DFT results

Crystal	Space group	System	Theory	Remark	Result
C49 TiSi2	#63	-	DFT-PBEsol	-	electronic density of states near the Fermi level (within about 0.2 eV) 0.263 states/eV per atom
Pt2Ni2GeSi3	#6	+1.6% [010] uniaxial strain	RPBE	doubtful: the k-mesh, or the interpolation on it, may be too coarse	electronic density of states near the Fermi level (within about 0.2 eV) 0.304 states/eV per atom
PbSnAs2	R3m	-	PBEsol+D3(BJ)	-	electronic density of states near the Fermi level (within about 0.2 eV) 0.475 states/eV per atom
VTiGeSi3	#5	-3.6% strain along [100], no Poisson relaxation	DFT-PBE	-	electronic density of states near the Fermi level (within about 0.2 eV) 0.371 states/eV per atom; uniaxial stress σ (positive in tension) -13.03 GPa
AgZr2	#139	-	DFT-PBE	-	electronic density of states near the Fermi level (within about 0.2 eV) 0.655 states/eV per atom; average v_F 4.092 10⁵ m/s
HfTi2CN2	#156	(0001)-plane biaxial strain: +2%, cell clamped out of plane	DFT-PBE	-	electronic density of states near the Fermi level (within about 0.2 eV) 0.381 states/eV per atom; E(ε) − E(0) 14.80 meV atom⁻¹; mean biaxial stress (tension positive) 11.31 GPa
Al3Hg5	#5	-	DFT-r2SCAN	doubtful	electronic density of states near the Fermi level (within about 0.2 eV) 0.304 states/eV per atom
Zr4HfN5	#87	-1.5% strain along [001], no Poisson relaxation	DFT-PBE	-	electronic density of states near the Fermi level (within about 0.2 eV) 0.310 states/eV per atom
ε-Ag3Sn	Pmmn	-1.2% biaxial strain in the (001) plane	DFT-PBEsol	doubtful: the k-mesh, or the interpolation on it, may be too coarse	electronic density of states near the Fermi level (within about 0.2 eV) 0.274 states/eV per atom
Cu2Pt	#164	-	LAK	-	electronic density of states near the Fermi level (within about 0.2 eV) 0.327 states/eV per atom; average v_F 8.853 10⁵ m/s
TiZrN2	#123	-	r2SCAN+rVV10	-	electronic density of states near the Fermi level (within about 0.2 eV) 0.394 states/eV per atom; average v_F 7.706 10⁵ m/s
ZrHf3N4	#221	-	DFT-PBEsol	-	electronic density of states near the Fermi level (within about 0.2 eV) 0.308 states/eV per atom; G_H 170.8 GPa; E_Hill 427.6 GPa; elastic constant C11 649.2 GPa; elastic constant C12 106.7 GPa; elastic constant C44 124.1 GPa